Computed values

Formula & Symmetry & System & Functional & Remark & Electron affinity [eV] \\
\hline
(010) orthorhombic PdScP surface & Pnma & t_film = 7.6 Å & r2SCAN meta-GGA & - & 3.78 \\
InAlSe2 & P-1 & (100) surface, 14.8 Å film & WC & - & 3.79 \\
(11-20) rhombohedral YbCsS2 surface & R-3m & t_film = 5.9 Å & HSE06 hybrid DFT & 4f levels left out & 1.65 \\
(11-20) rhombohedral SnGe4S2Te3 surface & R3m & t_film = 4.1 Å & SOGGA & - & 3.86 \\
(100) monoclinic Zn2Ge3O8 surface & C2/m & t_film = 9.6 Å & DFT-LDA & - & 4.16 \\
(110) tetragonal AlNaSe2 surface & I-42d & t_film = 4.7 Å & rev-vdW-DF2 & - & 3.13 \\
Mg2STe & I-42d & (110) surface, 4.3 Å film & MS1 & - & 2.64 \\
TlYGeBr6 & - & film, in (11-20) orientation,, ~14 Å thick, indexed on the ordered crystal's axes, outermost Br replaced by I & GGA-PBEsol & - & 3.33 \\
In2Ga3As3Sb2 & Imm2 & (100) surface, 6.3 Å film & HSE06 hybrid DFT & - & 4.37 \\
(010) orthorhombic Al3GaInP5 surface & Imm2 & t_film = 7.8 Å & r²SCAN+D4 & - & 4.16 \\
(11-20) rhombohedral ZnCd3STe3 surface & R3m & t_film = 8.8 Å & HSE12 & - & 3.55 \\
MgTi4O8 & F-43m & (001) surface, 4.2 Å film & HISS & doubtful & 2.69 \\
AgBO2 & C2/c & (001) surface, 5.7 Å film & HSE12 & - & 3.29 \\
SrBa2S3 & - & film, in (100) orientation,, parent-cubic {110} orientation, with a thickness of about 11 Å & r2SCAN meta-GGA & - & 1.79 \\
(010) monoclinic VNaCs2O4 surface & P21/m & t_film = 15.3 Å & r2SCAN meta-GGA & - & 1.35 \\
(101) tetragonal Ta2La2O5Se2 surface & I4/mmm & t_film = 8.0 Å & HSE06 hybrid DFT & - & 4.68 \\
(100) tetragonal AlIn4P4Sb surface & I-4m2 & t_film = 8.4 Å & HSE06 hybrid DFT & - & 3.80 \\
rhombohedral CrSiTe3 (chromium silicon tritelluride) & R-3 & ultrathin sheet, 2 monolayers & HSE06 hybrid DFT & - & 4.42 \\
KAuCl2 & C2/m & (100) surface, 16.3 Å film & HISS+SOC & - & 2.12 \\
trigonal BSe (boron monoselenide) & P-3m1 & ultrathin sheet, 3 monolayers & EV93 & - & 2.28 \\
ZrI2 (zirconium(II) iodide) & - & bromine incorporated on the iodine sublattice (site 1 of 2) in a sheet, 1 out of 24 & WC & doubtful & 3.48 \\
CaLaPTe & R3m & (11-20) surface, 19.5 Å film & DFT-LDA & - & 3.57 \\
monoclinic PoHgSe2 & C2/m & ultrathin sheet, 4 monolayers & HSEsol & - & 4.38 \\
(010) monoclinic Si2GeN4 surface & P21/m & t_film = 5.9 Å & GGA-PBEsol & - & 4.55 \\
(100) orthorhombic ordered Cd0.5Zn0.5O surface & Pna21 & t_film = 5.9 Å & r²SCAN+rVV10 & - & 4.68 \\
ZrTaN3 & Pnma & (100) surface, 5.7 Å film & HSE06 hybrid DFT & - & 3.94 \\
(100) orthorhombic GaInNSb surface & Pmn21 & t_film = 7.6 Å & r2SCAN meta-GGA & - & 4.01 \\
(100) orthorhombic Hg2CdSe2Te surface & Cmc21 & t_film = 19.8 Å & r²SCAN+D3(BJ)-ATM & - & 4.79 \\
(11-20) trigonal Zn2Hg2SeTe3 surface & P3m1 & t_film = 4.4 Å & EV93 & - & 3.10 \\
tetragonal LiCl (lithium chloride) & P42/mnm & (001) facet, t_film = 11.8 Å & GGA-PBEsol & - & 1.63 \\
FeP4 & - & (110) film, about 9 Å thick, with As for the outermost P & GGA-PBEsol & - & 4.42 \\
(010) double perovskite NbScSr2O6 surface & P21/c & t_film = 5.7 Å & r2SCAN meta-GGA & - & 1.45 \\